Stillinger-Weber (force field) run on WMoS4, sheet finished: lowest optical-branch frequency at the BZ center (negative for an imaginary mode) = 141.6 cm-1